DFT results

- CoIn$_{4}$Sc$_{5}$ (P4/mmm): r²SCAN (remark: metallic, and in good metals electrons carry most of the heat) bulk over shear modulus 1.86, longitudinal sound speed 4.73 km/s, transverse sound speed 2.64 km/s, mean sound speed 2.94 km/s, Debye temperature 317 K, minimum lattice thermal conductivity 0.73 W/(m K)